Calculated properties

At the DFT (PBEsol) level, a dilute Au solute in TaRu7 [P-6m2] shows an Au solution energy E_sol of 0.42 eV, an E_sol(Au) at the solubility limit of 0.42 eV and a relaxation volume of the Au solute of 2.6 Å³.